With hybrid DFT (HSE06), we obtain for H_i near SiO2/4H-SiC on the polar (0001) and (0001̄) faces (model 3) (1.7 Å into the 4H-SiC from interface 1, the Si face, (0001), of 4H-SiC against SiO2, bonded to 1 C at charge +1, bonded to 3 Si at charge -1) (remark: one site in one model; a metastable level; this method missed its lab check) a transition level above valence band of 4H-SiC (+1/0) of 2.45 eV, a transition level below conduction band of 4H-SiC (+1/0) of 0.69 eV, a transition level above valence band of amorphous SiO2 (+1/0) of 4.95 eV, a transition level below conduction band of amorphous SiO2 (+1/0) of 2.52 eV, a transition level above valence band of 4H-SiC (0/-1) of 1.46 eV and a transition level below conduction band of 4H-SiC (0/-1) of 1.68 eV.